DFT results

| formula | space group | system | method | remark | result |
|---|---|---|---|---|---|
| initially bare anatase TiO2(101), after replacing 2.6 O per nm² by S | - | 1.16 nm² cell | r2SCAN+rVV10 | - | total number of ruptured back bonds in the cell 0.0 |
| hexagonal lanthanum oxide | P-3m1, #164 | substitutional C impurity at the O site, charge -2, on the O site with 6 La at 2.73 Å | r²SCAN | such values missed their lab check | initial-state chemical shift of the O 1s binding energy with respect to the defect-free host, averaged over 6 atoms located 3.2 Å from the center of the defect -0.29 eV; initial-state chemical shift of the O 1s binding energy with respect to the defect-free host, averaged over 3 atoms located 4.0 Å from the center of the defect -0.21 eV |
| non-crystalline In–Ga–Zn oxide with [In]:[Ga]:[Zn] = 2:1:2 | - | O atom (bonded to 2 In and 2 Zn at 1.98 to 2.12 Å), defect-free, quenched sample 2 | HSE06 on r2SCAN geometries | such values missed their lab check; a learned potential made the glass | C_Q(¹⁷O) 3.32 MHz |
| reaction TiCl4(g) + 7/2 [AlI3]2(g) + 13/2 H2(g) → Al3Ti(s) + 4 AlClI2(g) + 13 HI(g) | - | - | optB88-vdW//rev-vdW-DF2 | this method missed its lab check, putting depositions too far uphill | reaction energy from total electronic energies 15.54 eV; ΔG_rxn (200 °C, each gas at 1 bar) 10.45 eV; ΔG_rxn (300 °C, each gas at 1 bar) 9.51 eV; ΔG_rxn (400 °C, each gas at 1 bar) 8.58 eV |
| surface-bound Al(CH3CH(CH2)CH3)2 on IrAl (110), Al/Ir-terminated | - | - | rev-vdW-DF2 | - | shortest Al–Ir bond length between adsorbate and surface 2.45 Å; Al–C bond distance in the adsorbate 2.00 Å; largest C-C bond length inside the adsorbate 1.53 Å; C–H bond distance in the adsorbate 1.16 Å |
| gaseous ZnBr⁺ | - | singlet, cation of: zinc monobromide | ωB97X-D3(BJ) | - | Hirshfeld charge on Zn 0.98 e; Hirshfeld charge on Br 0.02 e |
| polar orthorhombic (Pca21) HfO2 with V on 12.5% of the cation sites and N on 6.25% of the anion sites | - | stress-free, one quasi-random Hf28V4O60N4 cell | HSE06 on r2SCAN+rVV10 geometries | not checked against measurements | calculated energy band gap (counting any defect levels) 3.66 eV |
| InGaZnO4 (IGZO) | P2/m, #10 | vacant O site, with its cations ordered, on the O site with 3 In + 1 Zn neighbours at a mean 2.12 Å, net spin 0 μB at charge +2 and 1 μB at charge +1, in a metastable form at charge +2 | DD-r2SCAN + one-dimensional multiphonon theory with HSE06 coupling | one charge is never the lowest (negative U); from an extrapolated curve; near or past the s-wave limit, so it only shows fast capture; such values missed their lab check badly, and real capture can be far faster | direct multiphonon electron capture cross-section at 300 K, charge state +2 6e-12 cm² |
| the gas-phase dissociative electron attachment e⁻ + PhPO3H2 → Ph⁻ + PO(OH)2 | - | parent molecule: phenylphosphonic acid | ωB97M-V//ωB97X-D3(BJ) | not checked against measurements | thermodynamic threshold (T = 0 K) 3.28 eV |
| Si dangling bond (backed by three Si) with added OH near the interface of HfO2 on Si(001) | - | 0.7 Å into the Si from interface 2, the lower (001) face of Si against HfO2 | r²SCAN | one site in one model; the site was built around H, so may be tight; a lower structure may be missing; the passivant also bonds to other atoms; a nearby site is lower; a lower state of another sort isn't counted; not checked against measurements | dissociation energy into the defect plus a free OH radical (positive if bound), charge 0 conserved 5.61 eV; binding energy (positive if bound) relative to a free OH radical (Fermi level at the VBM of Si) 5.46 eV; binding energy (positive if bound) relative to a free OH radical (Fermi level at mid-gap of Si) 5.08 eV; binding energy (positive if bound) relative to a free OH radical (Fermi level at the CBM of Si) 4.70 eV |
| lone vanadium adatom on suspended monolayer 1H-MoS2 with one Mo vacancy and its entire first S coordination shell of six atoms also vacant | - | - | rev-vdW-DF2 on r2SCAN+rVV10 geometries | the same calculation in r2SCAN+rVV10 missed its lab check; the empty opening is metastable; a lower state that displaces an atom of the sheet isn't counted | E_bind at the most favourable binding site, free-atom reference, positive when bound 6.46 eV; most favourable site energy, adatom on the perfect sheet taken as zero -3.80 eV |
| acidic In–P hydrolysis (cluster: InCl2(H2O)-PH2, model for: InP, etchant: aq. H3O⁺) | - | 3 further explicit waters, etchant at 1 mol/L, hydrolysis | PBE0-D3(BJ)/SMD//B3LYP-D4 | this method missed its lab check; the change with temperature is unreliable; the metal has fewer neighbors than in many solids, so may react far more easily than its film; the metal may hold too few waters; ωB97M-V's barriers on metals are below measured ones | common logarithm of the transition-state theory (TST) rate per bond per second in 1 molar etchant at 80 °C 1.9; common logarithm of the transition-state theory (TST) rate per bond per second in 1 molar etchant at 160 °C 1.9 |
| pre-reactive complex for the protonolysis reaction TiCl4 + HCOOH → Ti(HCOO)Cl3 + HCl in the gas phase | - | singlet | PBE0-D3(BJ)//ωB97X-D3(BJ) | not checked against measurements | 298 K enthalpy referenced to the isolated reactants -37.1 kJ mol⁻¹ |
| Ga2PdLi | Fm-3m, #225 | r2SCAN structure | r²SCAN | - | Sharvin conductance per unit area through the (001) plane 0.640 ×10¹⁵ S/m²; Sharvin conductance per unit area through the (110) plane 0.650 ×10¹⁵ S/m²; Sharvin conductance per unit area through the (111) plane 0.678 ×10¹⁵ S/m² |
| C dangling bond (backed by three Si, a C adatom over a second-layer C) near the interface of SiO2 on the polar faces of 4H-SiC (model 2) | - | 0.4 Å into the amorphous SiO2 from interface 1, the Si face, (0001), of 4H-SiC against SiO2 | r²SCAN | one site in one model; one charge is only metastable; the same calculation in HSE06 missed its lab check | thermodynamic charge-state transition energy (0/-1) measured from the valence band top of 4H-SiC 2.94 eV |
| freestanding Hf0.5Zr0.5O2 membrane with (101) faces and 5 cation layers, derived from the tetragonal P42/nmc polymorph | - | indexed on a 3.6 × 3.6 × 5.2 Å cell, Hf and Zr in alternate planes, with 6 H2O taken up on each face per 45 Å² cell | r2SCAN+rVV10 | not checked against measurements; some molecules are loosely bound and turn easily; sensitive to the arrangement of H | mean metal–ligand bond distance ⟨d⟩ in metal layer 1 numbered from the termination with the higher vacuum level 2.124 Å; mean metal–ligand bond distance ⟨d⟩ in metal layer 2 numbered from the termination with the higher vacuum level 2.145 Å; mean metal–ligand bond distance ⟨d⟩ in metal layer 3 numbered from the termination with the higher vacuum level 2.145 Å; mean metal–ligand bond distance ⟨d⟩ in metal layer 4 numbered from the termination with the higher vacuum level 2.145 Å; mean metal–ligand bond distance ⟨d⟩ in metal layer 5 numbered from the termination with the higher vacuum level 2.123 Å |
| gaseous SnH3I | - | name: trihydridoiodotin | ωB97M-V//ωB97X-D3(BJ) | - | I(5p) character of the hole left by vertical ionisation 93 %; H(1s) character of the hole left by vertical ionisation 6 %; rms radius of the orbital vacated by ionization without geometry relaxation 1.7 Å |
| Li replacing Al at the 180° (11-20) DW in wurtzite-phase AlN | - | the armchair inversion boundary, charge -2, one defect per 107 Å² of wall, wall moving held flat | LDA on r2SCAN+rVV10 geometries | not checked against measurements | barrier to domain-wall motion in the defect-free reference, same wall area 1.946 eV |
| monoclinic hafnium oxide | - | interstitial Ti, in the lowest form on its migration path | GGA-PBEsol | not checked against measurements | algebraically smallest eigenvalue of Pij, the elastic dipole tensor, in the +2 charge state with EF at the valence-band edge (positive if the crystal expands) -3.2 eV; middle principal elastic dipole moment at charge +2, Fermi level at VBM (sign convention: positive expands the crystal) 8.5 eV; largest principal value of the elastic dipole tensor in charge state +2 with the Fermi level at the VBM (positive for lattice expansion) 20.1 eV |
| the gas-phase ion-pair formation e⁻ + HfCl4(CO) → HfCl3(CO)⁺ + Cl⁻ + e⁻ | - | - | PBE0-D3(BJ)//ωB97X-D3(BJ) | not checked against measurements | thermodynamic threshold (T = 0 K) 8.26 eV |
| Al_4 cluster adsorbed on bare tetragonal W2N(001) adopting the β-Mo2N structure | - | lowest heaped or upright form | GGA-PBEsol | the surface is metastable, as it has a lower form | shortest Al-Al distance in the cluster 2.56 Å; shortest distance to a surface N atom 1.99 Å; Q_Bader of the cluster 1.95 e; total Hirshfeld spin moment of the cluster 0.0 Bohr magnetons; adhesion energy relative to the free cluster frozen in its supported geometry (positive = bound) 10.25 eV |
| non-crystalline In–Ga–Zn oxide with [In]:[Ga]:[Zn] = 2:1:3 | - | In atom (with a share of the trapped electrons; neighbours O at 2.09, 2.14, 2.26 and 2.62 Å; nearest metal Ga at 2.63 Å; 2.09 Å from the defect) at an O vacancy holding one H (charge -1; as H on metal; the missing O was bonded to 2 In, 1 Ga and 1 Zn; nearest metals In at 2.1 Å, Zn at 2.1 Å, Ga at 2.1 Å, In at 2.2 Å and Zn at 3.3 Å) | HSE06 ΔSCF on r2SCAN geometries | not checked against measurements; a learned potential made the glass; metals trap two of the electrons, and in HSE06 such forms are almost never as stable as charge +1; includes a lasting rearrangement of the glass; without the cell's charged background, about 0.2 eV higher per unit of positive charge | In 3d BE shift vs. mean In BE of the defect-free film 0.09 eV |
| B1 vanadium carbide | - | - | rev-vdW-DF2 | - | ω_max (no LO–TO splitting) 727 cm-1; zero-point vibrational energy (ZPVE) 0.079 eV atom⁻¹; molar vibrational entropy at 298 K (per mole of formula units) 29.8 J/(mol K) |
| Sc(CH3C(O)CHC(CH2)O)(acac) adsorbed on Al/Sc-terminated Al3Sc(111) | - | acac: acetylacetonate | rev-vdW-DF2 | - | largest C-C bond length inside the adsorbate 1.53 Å; r_max(Sc–O), adsorbate-internal bonds 2.18 Å; r_max(C–O), adsorbate-internal bonds 1.47 Å |
| Si (silicon) | - | complex of Au at a substitutional site and B at a substitutional site, charge 0, spin 1, about C1 symmetry, nucleus: Si with 4 Si at 2.35 to 2.39 Å, 3.6 Å from the atom with the most spin, mean of 2 alike | HSE | the ground state is unsure; the isotropic part lacks core polarization | A_iso(²⁹Si) -21.0 MHz; ²⁹Si anisotropic hyperfine parameter b (with A∥ = a + 2b) -3.38 MHz |
| Si3N4 (silicon nitride) | P63/m, #176 | β-Si3N4-type structure, in tension along [2-1-10], other stresses relaxed | RPBE | - | true stress at 1% tensile strain 3.13 GPa; true stress at 2.5% tensile strain 7.89 GPa; true stress at 5% tensile strain 15.8 GPa; true stress at 7.5% tensile strain 23.5 GPa; true stress at 10% tensile strain 30.8 GPa; true stress at 12.5% tensile strain 37.5 GPa |
| 4H-SiC(0001) with a monolayer of OH (one on each top Si site) | - | surface O atom (bonded to H and Si, and to Hf of the adsorbate; donating an H bond to O; level with the adsorbate-free surface's top heavy atom; one of 3 alike) beside intact adsorbed HfI4, coverage 1.02 per nm² | PBEsol ΔSCF on r2SCAN+rVV10 geometries | its lab check passed, but had no case like this; an idealized termination | O 1s core-electron binding energy (CEBE) from the adsorbate-free substrate's vacuum level on a scale anchored to one measured line 537.18 eV |
| Cu2O(100) with bridging OH at an areal density of 5.6/nm², standing in for copper's native oxide | - | reaction O-H* + HfCl4 → O-HfCl3* + HCl at a full inhibitor layer of 3-hexyne (bound by hexyne + H* → C6H11*; 2.8 per nm²), less one molecule per cell,, 1.43 nm² cell | optB88-vdW//r2SCAN+rVV10 | not checked against measurements; other bonds change too | reaction energy to the adsorbed products, relative to the separated reactants -1.18 eV; reaction energy between isolated reactants and isolated products -1.02 eV |
| formation of CH3COOH and Si(OH)3(OSiH3) from CH3C(O)OOH and Si(OH)3(SiH3) in aqueous solution | - | undissociated molecules at 1 mol/L in pure water, no explicit solvent | ωB97M-V/SMD//B3LYP-D4 | checked against only a few measurements | change in Gibbs energy on reaction at 25 °C -550.3 kJ mol⁻¹; ΔE_rxn (electronic) -557.7 kJ mol⁻¹ |
| bare Mo(110) | - | reaction ZnEt2 → C4H9Zn* + H* (by C-H scission; ZnEt2 = diethylzinc), 1.12 nm² cell | r2SCAN+rVV10 | - | transition-state Bader charge of the reacting Mo atom 0.42 e; transition-state Bader charge of the reacting C atom -0.44 e; transition-state Bader charge of the reacting H atom -0.27 e |
| Lu-doped wurtzite GaN with Lu on 8.33% of cation sites | - | (0001) film at 0% biaxial strain, one quasi-random Ga44Lu4N48 cell | GGA-PBEsol | not checked against measurements | static dielectric tensor component ε11 = ε22 at constant strain (3 ∥ c) 10.40; ε∥(0) for E ∥ c at fixed strain 11.76 |
| hydrogenated amorphous silicon carbide (a-SiC:H, 42 at.% H, Si40C44H60 cell) | - | reaction Si-C + HF → Si-F + H-C of one molecule with one Si-C bond, at one 1.92 Å bond picked as typical, with the attacked Si bonded to 4 C, and the leaving C to 2 H and 2 Si at angles of 103°, 109° and 120° to the bond | r2SCAN+rVV10 | this method missed its lab check on reaction energies; the glass is a bond-switching model | reaction energy relative to the gas-phase molecule and the pristine glass (negative = exothermic) -0.16 eV |